DFT results

| formula | system | theory | remark | result |
|---|---|---|---|---|
| bare Si(111), with adatoms and rest atoms (2×2) | recoil ejection of Si from the surface, kick along the outward normal to the Si atom, which has 3 Si-Si bonds to the surface and lies 0.70 Å below the highest atom, 1.54 nm² cell at 0 K | HSE06 on r2SCAN geometries | the same calculation in r2SCAN missed its lab check on differences between elements' cohesive energies | unrelaxed removal energy of neutral Si (all atoms fixed) 6.58 eV |
| hydroxylated monoclinic HfO2(001), with 7.6 bridging OH per nm² | recoil ejection of OH from the surface, outward momentum normal to the surface imparted to the entire OH moiety, attached via 2 O–Hf bonds with its O lying 0.51 Å beneath the topmost atom, 1.06 nm² simulation cell, 0 K | r2SCAN+rVV10 on r2SCAN geometries | not checked against measurements | energy cost of removing a neutral OH group with both fragment and surface held rigid 6.23 eV |